Calculated properties

We ran r2SCAN+rVV10 on Ta3SBr7 [Cm, #8] (T = 600 K) and found that its grain-interior phonon thermal conductivity parallel to a at 100 nm grain size is 2.1 W m⁻¹ K⁻¹, its grain-interior phonon thermal conductivity parallel to b at 100 nm grain size is 2.1 W m⁻¹ K⁻¹ and its intragrain lattice thermal conductivity along c for a grain size of 100 nm is 1.2 W m⁻¹ K⁻¹.
When ZrOTe [P4/nmm, #129] (T = 600 K) is calculated with r2SCAN+rVV10, the grain-interior phonon thermal conductivity parallel to a at 100 nm grain size is 4.9 W m⁻¹ K⁻¹, the grain-interior phonon thermal conductivity parallel to b at 100 nm grain size is 4.9 W m⁻¹ K⁻¹ and the intragrain lattice thermal conductivity along c for a grain size of 100 nm is 0.43 W m⁻¹ K⁻¹.
When α-AgF2 (T = 300 K) is calculated with r2SCAN, the grain-interior phonon thermal conductivity parallel to a at 100 nm grain size is 3.3 W m⁻¹ K⁻¹, the grain-interior phonon thermal conductivity parallel to b at 100 nm grain size is 4.0 W m⁻¹ K⁻¹ and the intragrain lattice thermal conductivity along c for a grain size of 100 nm is 1.1 W m⁻¹ K⁻¹.
When SnCr3Cu2S8 [R-3m, #166] (T = 600 K) is calculated with r2SCAN (remark: metallic, and in good metals electrons carry most of the heat; the lattice part leaves out scattering by electrons, so may be too high), the grain-interior phonon thermal conductivity parallel to a at 100 nm grain size is 3.0 W m⁻¹ K⁻¹, the grain-interior phonon thermal conductivity parallel to b at 100 nm grain size is 3.0 W m⁻¹ K⁻¹ and the intragrain lattice thermal conductivity along c for a grain size of 100 nm is 2.8 W m⁻¹ K⁻¹.